crystal, space group, system, functional, result
Co4Rh, I4/m, "+2% biaxial strain in the (001) plane, other dimensions held", DFT-r2SCAN, ⟨dNN⟩ 2.548 Å; shortest Rh–neighbor distance in the first coordination shell 2.585 Å; largest Rh–ligand distance in the first coordination shell 2.594 Å
orthorhombic Ba₂AuCu, Amm2, on the lattice of Ca2AuCu, DFT-r2SCAN, "⟨dNN⟩ 2.830 Å; ⟨dNN⟩ (Ba site, 7-fold coordination) 3.134 Å"